First-principles data

Calculations on polar orthorhombic (Pca21) ZrO2 with Mg on 3.12% of the cation sites, compensating vacancies on 1.56% of the O sites and uncompensated vacancies on 3.12% of the O sites (stress-free, one quasi-random Zr31MgO61 cell, single domain, axis 1 the long one and 3 along the polarization as counted from fluorite) with r2SCAN+rVV10 yield a clamped-ion elastic constant C33 of 412 GPa.